{"formula": "elementary step Rh(acac)(CO)₂(ads) → Rh(acac)(CO)(ads) + CO(ads) on CH₃-precovered Rh(111) (6.4 CH₃/nm²)", "case": "1.57 nm² cell, acac: acetylacetonate", "xc": "r²SCAN+rVV10//rev-vdW-DF2", "remark": "the same calculation in rev-vdW-DF2 missed its lab check on clean surfaces' barriers; any barrier to entering the layer is left out; the slab's lower magnetic state isn't used", "TS energy vs. gas-phase reactant [eV]": -2.70}
{"formula": "ZrF₄ in the amorphous phase", "case": "reaction Zr(NMe2)2* + F* + HNMe2(g) → Zr(NMe2)3* + HF(g) at a top Zr atom (originally bonded to 6 F), cell area 1.39 nm²", "xc": "r²SCAN+rVV10", "remark": "not checked against measurements; a state may be metastable; one site of one small amorphous model", "reaction energy of the ligand's uptake [eV]": 1.31}
{"formula": "bare Mo(110)", "case": "band of the antisymmetric W-Cl stretch of Cl bonded to Mo and W (one mode per cell) at the reacting site before the step WCl4* → WCl3* + Cl* (earlier: WCl5 dissociates at its bond to Cl), 1.1 nm² cell", "xc": "r²SCAN+rVV10", "⟨d⟩ of the stretching bonds [Å]": 2.394, "Cartesian IFC between the bonded atoms in the bond direction [eV/Å²]": 7.8}
{"formula": "bixbyite indium sesquioxide", "sg": "No. 206", "case": "magnesium–molybdenum defect pair (Mg_In–Mo_In), lowest-energy configuration for each charge state", "xc": "r2SCAN", "remark": "not checked against measurements", "Ω_rel for q = +2 with EF at the valence-band maximum [Å^3]": -6.0, "relaxation volume at charge +2, Fermi level at the bottom of the conduction band [Å^3]": 4.8, "min. slope of formation energy vs. (001) biaxial tensile strain across orientational variants of the defect, q = +2, EF = VBM [meV/%]": 53, "maximum dE_f/dε over defect orientations for biaxial tensile strain in the (001) plane, q = +2, EF at the VBM [meV/%]": 76, "strain sensitivity of the defect formation energy under [110] uniaxial tensile stress, signed minimum over orientations (q = +2, Fermi level at VBM) [meV/%]": 17, "upper limit over orientations of the formation energy vs. tensile strain slope, uniaxial stress along [110], charge +2, Fermi energy at the valence band edge [meV/%]": 28}
{"formula": "glassy MgSiO₃", "case": "one He atom, guest in the most stable position of one cell, its centre 2.35 Å from the nearest atom of the empty glass, nearest guest–host pair He–Mg at 2.35 Å", "xc": "PBE0-D3(BJ) on r²SCAN+rVV10 geometries", "remark": "not checked against measurements; a learned potential made the glass", "solution energy E_sol (gas-phase reference, negative = bound) [eV]": 0.03}
{"formula": "monoclinic HfO₂(001) bearing 7.6 bridging OH per nm² (hydroxylated)", "case": "reaction O-H* + O-Si(SiCl3)Cl2* → (O)2Si(SiCl3)Cl* + HCl (later ligand exchange; following O-H* + Si2Cl6 → O-Si(SiCl3)Cl2* + HCl; the grafted Si is bonded to two O and one OH of the surface; SiCl3 = trichlorosilyl), simulation cell of area 1.06 nm²", "xc": "HSE06-D3(BJ)//r²SCAN+rVV10", "remark": "r2SCAN+rVV10 missed its lab check on barriers; the products lie above the transition state; the saddle covers only part of the step; the saddle may be that of another motion", "activation energy Ea [eV]": 1.31}
{"formula": "amorphous multicomponent oxide with In, Ga and Zn cations in a mole ratio of 3:1:1", "case": "Ga atom (bonded to 4 O; 3.20 Å from the defect) at interstitial H (charge -1; as H on metal; nearest metals In at 1.9 Å, In at 1.9 Å, Ga at 3.2 Å, Ga at 3.3 Å and Ga at 3.3 Å)", "xc": "HSE06 on r²SCAN geometries", "remark": "such values missed their lab check; a learned potential made the glass; usually not the lowest form at this charge", "⁷¹Ga C_Q [MHz]": -19.5}
{"formula": "cubic indium monophosphide", "sg": "No. 216", "case": "oxygen–phosphorus defect pair (O_P–P_In), charge +3, C3v symmetry, local vibrational mode: the 5th highest of 5 found about its light atoms, 2-fold degenerate, in a phonon gap", "xc": "r2SCAN", "remark": "its lab check passed, but had no case like this", "harmonic ¹⁶O → ¹⁸O isotope shift for the defect O atom [cm^-1]": -2.7}